Calculated properties

Crystal & Space group & Case & Theory & Remark & Surface energy [J/m²] \\
\hline
Rh2Pt & P-3m1 & (0001) surface, 19.9 Å film & HSE06 & doubtful: it includes the strain energy of another functional's geometry & 2.54 \\
Y6Rh5Ga & Immm & (001) surface, 21.7 Å film & HISS & doubtful: it includes the strain energy of another functional's geometry & 1.29 \\
Bi1 P1 Ti2 & P6$_{3}$/mmc, no. 194 & (11-20) slab, 7.3 Å thick film & r2SCAN & - & 1.43 \\
Br6 Mn1 Rb1 V1 & P312, no. 149 & (11-20) slab, 6.7 Å thick film & PET-OMat-S (machine-learned potential) & - & 0.07 \\
Al2 Eu1 Ga2 & I4/mmm, no. 139 & (100) slab, 6.3 Å thick film & PET-OMat-S (machine-learned potential) & - & 0.83 \\
Al3 Rh1 Sc3 Si2 & P-62m, no. 189 & (10-10) slab, 22.8 Å thick film & PBEsol & - & 1.66 \\
Mg1 N2 Zn2 & P-3m1, no. 164 & (10-11) slab, 7.7 Å thick film & PBEsol & - & 1.10 \\
Co4 Ga3 Ta1 & I4/mmm, no. 139 & (100) slab, 8.2 Å thick film & HSE06 & doubtful: it includes the strain energy of another functional's geometry & 1.61 \\
Co3 Cu2 & R-3m, no. 166 & (10-11) slab, 8.5 Å thick film & r2SCAN & - & 2.28 \\
Bi1 In1 Ni1 & F-43m, no. 216 & (110) slab, 6.7 Å thick film & MACE-MPA-0 (machine-learned potential) & - & 0.54 \\
Cr3 N1 & P6$_{3}$22, no. 182 & (11-20) slab, 11.5 Å thick film & r²SCAN+rVV10 & - & 3.36 \\
Co1 Rh1 Ta1 Zn1 & F-43m, no. 216 & (110) slab, 8.5 Å thick film & LDA & doubtful: it includes the strain energy of another functional's geometry & 2.59 \\